Simulation summary

formula & space group & system & method & remark & result \\
\hline
RuRh$_{2}$Ga$_{3}$(101) & P4/mmm & 8.5 Å thick & HISS & - & work function 4.3 eV \\
CaAu$_{2}$Al & R$\bar{3}$m & - & r2SCAN meta-GGA & - & volume per atom 22 Å³ per atom \\
Pd2NiAg3Sn2 & Pm & Pt substituting for Pd (site 2 of 2), 1 in 8 & r2SCAN meta-GGA & - & a 4.960 Å; unit cell dimension b 4.615 Å; lattice parameter c 5.824 Å; mean dopant-site bond length (CN = 12) 2.873 Å; change in average atomic volume 0.022 % \\
SrIrSi2Ge & Fmm2 & - & DFT-LDA & doubtful: it includes the strain energy of another functional's geometry & mixing enthalpy with respect to I4mm SrIrGe$_{3}$ and I4mm SrIrSi$_{3}$ -13.62 meV per atom \\